formula; symmetry; system; functional; result; observed
CrMnPd6; P4/mmm; substitutional Co on the Cr site (Co_Cr), sublattice concentration 1/4; PBEsol; substitution energy 0.43 eV; -
rhombohedral perovskite LaAlO3; -; substitutional Pb on the Al site (Pb_Al), 7.14% Pb doping; HSE06; "computed widest gap near the Fermi level 3.050 eV; computed gap between filled and empty levels 1.382 eV; net spin moment of the cell 1 μB; largest spin moment on one atom 0.236 μB"; undoped LaAlO3 (perovskite, R-3c): band gap = 5.6 eV